When Li adatom on free-standing 1L 1H-TaS2 with one V_Ta point defect (at its deepest site) is calculated with rev-vdW-DF2, the distance of the atom from the monolayer mid-plane is 0.00 Å, the net Bader charge of Li is 0.87 e, the Hirshfeld magnetic moment of Li is 0.00 μB, the spin moment of the whole cell (N↑ − N↓) is 0 μB, the nearest-neighbor Li–S distance is 2.60 Å and the nearest-neighbor Li–Ta distance is 3.25 Å.
When polar orthorhombic (Pca21) ZrO2 with Sc on 3.12% of the cation sites and Nb on 3.12% of the cation sites (stress-free, one quasi-random Zr30ScNbO64 cell, uniform polarization reversal through the tetragonal structure) is calculated with r²SCAN+rVV10, the transition-state cell volume normalized per cation site is 33.89 Å^3 and the calculated bandgap energy (at the transition state) is 3.76 eV.
When the aqueous cleavage of the Si-N bond of Si(OH)3-NH2 (a cluster model of silicon nitride) by water (helped by acetic acid) (3 further explicit waters, etchant at 1 mol/L, an alternative to the lowest path found, associative path) is calculated with LC-ωPBE-D3(BJ)/SMD//B3LYP-D4 (remark: this method missed its lab check; ωB97M-V's Si-N barriers are far below those from measured etch rates), the Gibbs free energy barrier at 25 °C (largest rise from the reactants or any preceding minimum) is 20.8 kJ/mol.
We ran r²SCAN+rVV10 on the reaction HfCp(NMe2)3 → Hf(C5H5)(NMe2)2* + NMe2* (HfCp(NMe2)3 = (cyclopentadienyl)tris(dimethylamido)hafnium) on bare (111) face of copper (0.88 nm² cell) (remark: not checked against measurements) and found that its final-state energy with products adsorbed, relative to reactants at infinite separation is -1.30 eV.
We ran HSE06 on r²SCAN geometries on a Ga atom (neighbours O at 1.81, 1.85 and 1.87 Å; nearest metal Ga at 3.10 Å; 1.8 Å from the defect) with the most spin in its sphere at an O vacancy (charge +1; the missing O was bonded to 1 In, 1 Ga and 2 Zn; nearest metals Ga at 1.8 Å, Zn at 2.1 Å, Zn at 2.1 Å, In at 2.7 Å and In at 3.2 Å) in amorphous-phase InGaZnO4 (remark: not checked against measurements; a learned potential made the glass; this method's Ga and In couplings were 30 to 70% too small in two measured radicals; the isotropic part lacks core polarization; this form is never the stable one in HSE06) and found that its ⁶⁹Ga isotropic hyperfine coupling constant is 1239 MHz, its ⁶⁹Ga principal HFCC (smallest in magnitude) is 1181 MHz, its intermediate-magnitude principal value of the ⁶⁹Ga hyperfine tensor is 1184 MHz and its largest-magnitude principal component of the gallium-69 hyperfine interaction is 1351 MHz.
We ran r²SCAN-D4/SMD//B3LYP-D4 with no outer waters on the aqueous conversion of [CeF4(H2O)2]⁻ (distorted octahedral, doublet) to [CeF4(H2O)]⁻ (trigonal bipyramidal, doublet) (balanced by liquid water) (remark: not checked against measurements; Ce's f orbital was held fixed, which can move it by several kJ/mol) and found that its standard Gibbs energy change at 25 °C is -2.3 kJ/mol.
We ran DFT (LDA) on perovskite SrTiO3 with 4 Ca for Sr in 8 formula units (one quasi-random cell, (001) film at 0% biaxial strain, space group Pm, pseudocubic axes a ≤ b) (remark: not checked against measurements; the perovskite cell's tilts and polarity may come from its cation order; for one orientation of the dopants; the cell is polar, so this may be a frozen ferroelectric's response; omits the quantum motion that keeps real SrTiO3 non-polar; includes local shifts around the defects) and found that its ionic polarization calculated from formal charges is 23.6 μC/cm2.
We ran HISS on a Si dangling-bond center (•Si≡N3) with its Si replaced by Sb near the interface between SiO2 and the underlying Si3N4 (2.0 Å into the amorphous Si3N4 from interface 1) (remark: one site in one model; the glass itself may hold the carrier; the defect moves or rebonds away from this site; the same calculation in HSE06 missed its lab check) and found that its (0/-2) charge transition level above the VBM of amorphous Si3N4 is 4.36 eV.
When the reaction F* + H2 → H* + HF on TiN(111) slab with F adatoms filling all the positions that would continue the N sublattice (0.93 nm² cell) is calculated with r²SCAN+rVV10, the QTAIM charge of the reacting F atom at the transition state is -0.71 e.
When the reaction Ru(EtCp)2 → C14H17Ru* + H* (by C-H scission; Ru(EtCp)2 = bis(ethylcyclopentadienyl)ruthenium) at a full inhibitor layer of butanal (bound by butanal → C4H7O* + ½ H2; 4.0 per nm²) on bare (110) face of tungsten (1.48 nm² cell) is calculated with rev-vdW-DF2//r²SCAN+rVV10 (remark: not checked against measurements), the transition-state energy relative to the separated reactants is 1.69 eV, the activation barrier from the adsorbed state is 2.26 eV, the inhibitor-induced shift in transition-state energy (inhibited minus uninhibited surface, each at its best site) is 5.15 eV and the final-state energy with products adsorbed, relative to reactants at infinite separation is 0.99 eV.
When GaCl3 adsorbed on a full inhibitor layer of butanethiol (bound by BuSH → C4H9S* + ½ H2; 5.9 per nm²), less one molecule per cell, on bare (110) face of molybdenum (1.54 nm² cell) is calculated with optB88-vdW//r²SCAN+rVV10 (remark: not checked against measurements), the E_ads of the molecule (negative = bound) is -0.54 eV.
We ran r²SCAN+rVV10 on SiH2(NMe2)2 adsorbed on bare monoclinic HfO2(-111) (coverage 0.76 per nm², intact) and found that its E_def(surface) is 1.37 eV, its deformation energy of the adsorbate is 3.23 eV, its interaction energy of adsorbate and substrate frozen in their adsorbed geometries is -6.97 eV and its adsorption energy contribution from nonlocal vdW correlation is -0.79 eV.
We ran harmonic transition-state theory on RPBE//rev-vdW-DF2 on conversion of surface-bound cyclo[CH(O)CH2CH2CHCHCH2CH2CH] to cyclo[CCH2CH2CH(O)CHCH2CH2CH] by O adatoms, with OH* as co-product, on Ru(0001) and found that its log10(kf/s⁻¹) at 200 °C, per site at unit coverages is 0.9, its log10(kf/s⁻¹) at 300 °C, per site at unit coverages is 3.1, its log10(kf/s⁻¹) at 400 °C, per site at unit coverages is 4.6 and its 300 °C reverse rate constant per site at unit coverages, log10(k/s⁻¹) is 5.1.
When N on O's site in a stack of amorphous Al2O3 between TaN(001) electrodes with 4.8 more O per nm² (2.1 Å from the electrode's outer plane at interface 1, at a site bonded to 2 Al + 1 Ta, 8.0×10¹³ per cm²) is calculated with DFT (PBEsol) (remark: one site in one model), the Bader charge transfer from defect to electrode, in electrons gained by the electrode is -0.19 and the charge state of the N atom by Bader charge partitioning is -1.63 e.
We ran spin-polarized r²SCAN+rVV10 on geometries relaxed without spin on a short-circuited capacitor of tetragonal P4mm PbTiO3(001) with Ru-terminated RuAl(001) electrodes (17 cation planes thick, ending in TiO2, CsCl-type RuAl strained to fit the film, abrupt single-domain model) (remark: the same calculation in r2SCAN+rVV10 missed its lab check; the electrode is strained by up to 8.0%; carriers spilled into the film in r2SCAN+rVV10, so barriers and fields reflect a pinned band edge, not the interface; includes any change in the interface's bonding) and found that its ΔΦB for electrons (P away from electrode − P toward electrode) is 0.94 eV.
When the 180° domain wall on (21-30) in wurtzite MgSe (an IDB* with a kink every 2½ cells, whose step moves those kinks, at +3% biaxial strain across the polar axis) is calculated with DFT (r2SCAN) (remark: not checked against measurements), the areal energy density of the domain wall is 63.6 mJ/m², the energy barrier for domain-wall motion by one step, per unit area is 45.0 mJ/m² and the polarisation difference between the two domains separated by the wall is 89.7 μC/cm2.